{"compound": "Ba₂PVN₄", "space_group": "No. 99", "method": "PBEsol", "N(E) within ~0.2 eV of EF [states/eV per atom]": 0.261, "spin polarization near the Fermi level [%]": -0.61, "largest on-site spin moment [Bohr magnetons]": 0.681}
{"compound": "epsilon-NbN", "space_group": "No. 194", "system": "under a pressure of 1.5 GPa, starting symmetry P63/mmc", "method": "PBEsol", "N(E) within ~0.2 eV of EF [states/eV per atom]": 0.562}
{"compound": "Mg₂HfBiO₆", "space_group": "No. 146", "method": "r2SCAN+rVV10", "remark": "doubtful: the average over energy may be far from the value at the Fermi level itself, and can even change the other way", "N(E) within ~0.2 eV of EF [states/eV per atom]": 0.484}
{"compound": "V2CO", "space_group": "P63/mmc", "method": "MS-PBEl", "N(E) within ~0.2 eV of EF [states/eV per atom]": 0.572}
{"compound": "C11b Cr2Al", "space_group": "I4/mmm", "system": "at 2 GPa", "method": "HSEsol", "N(E) within ~0.2 eV of EF [states/eV per atom]": 0.457, "Fermi-surface average of vF [10⁵ m/s]": 5.033}
{"compound": "MgTiCdGa", "space_group": "No. 47", "method": "PBEsol", "N(E) within ~0.2 eV of EF [states/eV per atom]": 0.478, "Fermi-surface average of vF [10⁵ m/s]": 4.232}
{"compound": "Zr6CrAs2", "space_group": "P-62m", "system": "at 20 GPa", "method": "HSE06", "N(E) within ~0.2 eV of EF [states/eV per atom]": 0.456}
{"compound": "WGe2", "space_group": "P6222", "method": "LDA+SOC", "N(E) within ~0.2 eV of EF [states/eV per atom]": 0.348}
{"compound": "InBPAs", "space_group": "No. 160", "system": "lattice fixed to that of GaBPAs", "method": "HSE06", "N(E) within ~0.2 eV of EF [states/eV per atom]": 0.090}
{"compound": "MoCu", "space_group": "No. 51", "system": "lattice fixed to that of MoIr", "method": "optB86b-vdW", "N(E) within ~0.2 eV of EF [states/eV per atom]": 0.775, "Fermi-surface average of vF [10⁵ m/s]": 3.787}
{"compound": "Y₃PtAg₂", "space_group": "No. 123", "method": "AM05", "N(E) within ~0.2 eV of EF [states/eV per atom]": 0.760}
{"compound": "Sc₂SiSe", "space_group": "No. 166", "method": "optB86b-vdW", "N(E) within ~0.2 eV of EF [states/eV per atom]": 0.240, "Fermi-surface average of vF [10⁵ m/s]": 4.988}
{"compound": "Cs₂CrBr₆", "space_group": "No. 225", "system": "[110] axis strained uniaxially by +2%", "method": "optB88-vdW", "N(E) within ~0.2 eV of EF [states/eV per atom]": 1.226, "spin polarization near the Fermi level [%]": 60.72, "largest on-site spin moment [Bohr magnetons]": 2.508, "strain-induced change in total energy [meV per atom]": 0.847, "longitudinal stress in uniaxial tension (+) or compression (−) [GPa]": 0.413}
{"compound": "GaIn₄AsBi₄", "space_group": "No. 160", "method": "r2SCAN", "N(E) within ~0.2 eV of EF [states/eV per atom]": 0.120}
{"compound": "Mg₂CdSnSe₄", "space_group": "No. 25", "method": "WC", "N(E) within ~0.2 eV of EF [states/eV per atom]": 0.085}
{"compound": "La₂Lu₂Ge₂O", "space_group": "No. 139", "method": "PBEsol+SOC", "N(E) within ~0.2 eV of EF [states/eV per atom]": 0.962}